DFT results

a-InGaZnO (In:Ga:Zn = 5:1:6), In atom (bonded to 5 O; to 6 O without the defect; 3.44 Å from the defect) at an O vacancy with one H 2.0 Å away (charge -1; as H on metal; the missing O was bonded to 1 In, 1 Ga and 1 Zn; the metals nearest to the vacant site are Zn at 1.6 Å, Ga at 1.7 Å, In at 2.3 Å, Zn at 3.4 Å and In at 3.4 Å)
functional: LAK on r²SCAN geometries
remark: such values missed their lab check, which had only other elements; a learned potential made the glass; it may ionize in a larger cell; metals trap two of the electrons, and in HSE06 such forms are almost never as stable as charge +1
indium-115 quadrupolar coupling C_Q: -265 MHz

a-InGaZnO (In:Ga:Zn = 3:1:1), In atom (bonded to 6 O; 3.37 Å from the defect) at interstitial H (charge -1; as H on metal; nearest metals Zn at 1.6 Å, In at 2.0 Å, In at 2.7 Å, Ga at 3.1 Å and In at 3.4 Å)
functional: r²SCAN
remark: such values missed their lab check, which had only other elements; a learned potential made the glass; usually not the lowest form at this charge
indium-115 quadrupolar coupling C_Q: -187 MHz
EFG asymmetry parameter η: 0.26

amorphous indium gallium oxide with an atomic In:Ga ratio of 2:1, In atom (bonded to 6 O at 2.16 to 2.28 Å), pristine structure from quench run 8
functional: HSE06 on r²SCAN geometries
remark: such values missed their lab check, which had only other elements; a learned potential made the glass; the sign means little, as η is near 1
indium-115 quadrupolar coupling C_Q: -130 MHz

amorphous In2O3, In atom (bonded to 5 O at 2.09 to 2.23 Å) (the lower in coupling of 2 such), defect-free, quenched sample 7
functional: HSE06 on r²SCAN geometries
remark: such values missed their lab check, which had only other elements; a learned potential made the glass
indium-115 quadrupolar coupling C_Q: -178 MHz

amorphous In-Ga oxide (In:Ga = 1:2), In atom (bonded to 6 O; 2.46 Å from the defect) (the lower in coupling of 2 such) at interstitial H (charge +1; as a hydroxyl; nearest metals In at 2.5 Å, In at 2.5 Å, In at 2.7 Å, Ga at 2.7 Å and Ga at 2.7 Å)
functional: HSE06 on r²SCAN geometries
remark: such values missed their lab check, which had only other elements; a learned potential made the glass; the sign means little, as η is near 1
indium-115 quadrupolar coupling C_Q: -209 MHz

a-InGaZnO (In:Ga:Zn = 2:1:3), In atom (bonded to 6 O; 3.74 Å from the defect) at an O vacancy with one H 2.6 Å away (charge -1; as H on metal; the missing O was bonded to 3 In and 1 Zn; the metals nearest to the vacant site are In at 1.8 Å, Zn at 2.3 Å, In at 2.3 Å, In at 2.6 Å and Zn at 2.8 Å)
functional: LAK on r²SCAN geometries
remark: such values missed their lab check, which had only other elements; a learned potential made the glass; it may ionize in a larger cell; metals trap two of the electrons, and in HSE06 such forms are almost never as stable as charge +1
indium-115 quadrupolar coupling C_Q: -204 MHz

amorphous indium zinc oxide with an atomic In:Zn ratio of 1:1, In atom (with a share of the trapped electrons; neighbours O at 2.15, 2.26, 2.28 and 2.31 Å; nearest metal Zn at 2.63 Å; 3.48 Å from the defect) at interstitial H (charge -1; as a hydroxyl; nearest metals Zn at 2.5 Å, Zn at 2.5 Å, In at 2.6 Å, In at 2.9 Å and In at 3.1 Å)
functional: r²SCAN
remark: such values missed their lab check, which had only other elements; a learned potential made the glass; it may ionize in a larger cell; metals trap two of the electrons, and in HSE06 such forms are almost never as stable as charge +1; includes a lasting rearrangement of the glass
indium-115 quadrupolar coupling C_Q: -231 MHz
EFG asymmetry parameter η: 0.24

amorphous indium zinc oxide with an atomic In:Zn ratio of 5:1, In atom (bonded to 5 O; 3.75 Å from the defect) at interstitial H (charge +1; as a hydroxyl; nearest metals In at 2.6 Å, In at 2.7 Å, In at 2.8 Å, In at 2.9 Å and In at 3.1 Å)
functional: r²SCAN
remark: such values missed their lab check, which had only other elements; a learned potential made the glass
indium-115 quadrupolar coupling C_Q: 213 MHz
EFG asymmetry parameter η: 0.47

amorphous In-Ga-Zn oxide (In:Ga:Zn = 4:1:1), In atom (bonded to 5 O at 2.09 to 2.32 Å), defect-free, quenched sample 5
functional: r²SCAN
remark: such values missed their lab check, which had only other elements; a learned potential made the glass
indium-115 quadrupolar coupling C_Q: -216 MHz
EFG asymmetry parameter η: 0.73

amorphous In-Ga-Zn oxide (In:Ga:Zn = 2:1:1), In atom (bonded to 6 O; 3.60 Å from the defect) at an O vacancy (charge 0; the missing O was bonded to 1 In and 2 Ga; nearest metals Ga at 1.1 Å, Ga at 1.7 Å, In at 2.6 Å, In at 3.0 Å and Zn at 3.3 Å)
functional: LAK on r²SCAN geometries
remark: such values missed their lab check, which had only other elements; a learned potential made the glass
indium-115 quadrupolar coupling C_Q: -166 MHz

amorphous In-Ga oxide (In:Ga = 1:5), In atom (bonded to 6 O at 2.12 to 2.40 Å), defect-free, quenched sample 7
functional: HSE06 on r²SCAN geometries
remark: such values missed their lab check, which had only other elements; a learned potential made the glass
indium-115 quadrupolar coupling C_Q: 134 MHz

amorphous In-Ga-Zn oxide (In:Ga:Zn = 3:2:1), In atom (bonded to 5 O; 3.42 Å from the defect) at an O vacancy (charge +2; the missing O was bonded to 1 In and 2 Ga; nearest metals Ga at 1.7 Å, In at 2.4 Å, Ga at 2.9 Å, Ga at 3.0 Å and In at 3.4 Å)
functional: r²SCAN
remark: such values missed their lab check, which had only other elements; a learned potential made the glass; includes a lasting rearrangement of the glass
indium-115 quadrupolar coupling C_Q: -75 MHz
EFG asymmetry parameter η: 0.73

amorphous indium zinc oxide with an atomic In:Zn ratio of 1:3, In atom (bonded to 6 O; 3.99 Å from the defect) at interstitial H (charge -1; as H on metal; nearest metals Zn at 1.6 Å, Zn at 1.7 Å, Zn at 2.7 Å, In at 2.9 Å and Zn at 3.2 Å)
functional: HSE06 on r²SCAN geometries
remark: such values missed their lab check, which had only other elements; a learned potential made the glass; usually not the lowest form at this charge; includes a lasting rearrangement of the glass
indium-115 quadrupolar coupling C_Q: -213 MHz

amorphous indium zinc oxide with an atomic In:Zn ratio of 2:1, In atom (bonded to 6 O at 2.12 to 2.30 Å) (the lower in coupling of 2 such), pristine structure from quench run 8
functional: r²SCAN
remark: such values missed their lab check, which had only other elements; a learned potential made the glass
indium-115 quadrupolar coupling C_Q: 47 MHz
EFG asymmetry parameter η: 0.83

amorphous In-Ga-Zn oxide (In:Ga:Zn = 10:1:1), In atom (bonded to 4 O and 1 H; to 5 O without the defect; 1.94 Å from the defect) at an O vacancy holding one H (charge -1; as H on metal; the missing O was bonded to 4 In; nearest metals In at 2.0 Å, In at 2.4 Å, Zn at 2.6 Å, In at 2.8 Å and In at 2.8 Å)
functional: LAK on r²SCAN geometries
remark: such values missed their lab check, which had only other elements; a learned potential made the glass; it may ionize in a larger cell; metals trap two of the electrons, and in HSE06 such forms are almost never as stable as charge +1; includes a lasting rearrangement of the glass
indium-115 quadrupolar coupling C_Q: 318 MHz

amorphous indium gallium oxide with an atomic In:Ga ratio of 3:1, In atom (bonded to 5 O at 2.08 to 2.17 Å), pristine structure from quench run 5
functional: r²SCAN
remark: such values missed their lab check, which had only other elements; a learned potential made the glass
indium-115 quadrupolar coupling C_Q: 142 MHz
EFG asymmetry parameter η: 0.77